## PtSi (Pnma), cleavage on the (001) plane, MnP-type structure, axes b < a < c, cut between atomic planes 0.98 Å apart, with Si outermost on both sides
r2SCAN results
remark: in r2SCAN the structure is unstable, or nearly so, even before it's strained
density of broken bonds: 39.5 per nm²

## amorphous Ga-Zn oxide (Ga:Zn = 1:2), O atom (bonded to 4 Zn; 2.98 Å from the defect) at an O vacancy holding one H (charge -1; as H on metal; the missing O was bonded to 1 Ga and 2 Zn; nearest metals Zn at 1.4 Å, Ga at 1.6 Å, Zn at 2.3 Å, Zn at 3.2 Å and Zn at 3.3 Å)
HSE06 on r2SCAN geometries results
remark: such values missed their lab check; a learned potential made the glass; metals trap two of the electrons, and in HSE06 such forms are almost never as stable as charge +1
quadrupole coupling C_Q of ¹⁷O: 1.67 MHz

## molybdenum (Mo) (Im-3m), interstitial O-O pair, 108-site supercell, pair separation 2.53 Å, 1 common host neighbor, each O coordinated by 5 Mo
PBEsol on rescaled r2SCAN geometries results
remark: not checked against measurements; the interaction reaches far, so further shells and periodic images may matter
binding energy (positive if they attract): 0.589 eV

## the third transition state in the aqueous cleavage of the Si-O bond of SiF3-OSiH3 (a cluster model of SiO2) by HF2⁻, 1 further explicit water, etchant at 1 mol/L, associative path; at this point: Si-O breaks and 2 H transfers
ωB97M-V/SMD//B3LYP-D4 results
Si-O Wiberg bond order (bond to the leaving group): 0.07
intrinsic atomic orbital charge on the central Si: 2.04 e
intrinsic atomic orbital charge on the leaving O: -0.89 e

## amorphous In-Ga-Zn oxide (In:Ga:Zn = 2:1:3), O atom (neighbours Ga at 1.84 Å (which has 4 O), Zn at 2.01 Å (3 O), Zn at 2.07 Å (4 O), In at 2.23 Å (6 O); 2.29 Å from the defect) at an O vacancy (charge +2; the missing O was bonded to 1 Ga and 2 Zn; nearest metals Zn at 2.0 Å, Ga at 2.4 Å, Zn at 2.7 Å, Zn at 2.8 Å and Ga at 3.3 Å)
LAK with a full core hole on r2SCAN geometries results
remark: such values missed their lab check; a learned potential made the glass; includes a lasting rearrangement of the glass
shift of the onset of the O K-edge absorption (relative to the same atom without the defect): 0.41 eV
shift of the centroid of the O K-edge absorption (relative to the same atom without the defect): -0.15 eV

## amorphous gallium zinc oxide with an atomic Ga:Zn ratio of 2:1, H atom (neighbours Zn at 1.63 Å (which has 3 O), Ga at 1.79 Å (4 O); nearest O at 2.42 and 2.50 Å) at interstitial H (charge -1; as H on metal; nearest metals Zn at 1.6 Å, Ga at 1.8 Å, Ga at 2.9 Å, Zn at 3.1 Å and Zn at 3.2 Å)
LAK on r2SCAN geometries results
remark: such values missed their lab check, which had only other elements; a learned potential made the glass; usually not the lowest form at this charge
quadrupole coupling C_Q of ²H: 0.052 MHz
field-gradient asymmetry η: 0.64

## α-cristobalite SiO2(101) with 4.9 single silanols per nm², reaction O-Mg(C5H5)* + N2H4 → O-Mg(NHNH2)* + CpH (co-reactant's ligand exchange; following O-H* + MgCp2 → O-Mg(C5H5)* + CpH; the grafted Mg is bonded to one O and one OH of the surface), 1.63 nm² cell
transition-state theory on HSE06-D3(BJ)//r2SCAN+rVV10 results
remark: r2SCAN+rVV10 missed its lab check on barriers; a lower path may exist; the products lie above the transition state
log10 of the rate constant of crossing the barrier in s⁻¹ (from the adsorbed state, 400 °C): 4.8

## gaseous SiF3(SMe), name: trifluoro(methanethiolato)silane
binary-encounter-Bethe (BEB) theory on G0W0 levels//ωB97X-D3(BJ) results
remark: not checked against measurements
electron-impact ionization rate coefficient (Maxwellian electrons, kT = 2 eV): 1.6e-16 m³/s
electron-impact ionization rate coefficient (Maxwellian electrons, kT = 3 eV): 1.5e-15 m³/s
electron-impact ionization rate coefficient (Maxwellian electrons, kT = 5 eV): 1.1e-14 m³/s
electron-impact ionization rate coefficient (Maxwellian electrons, kT = 10 eV): 6.6e-14 m³/s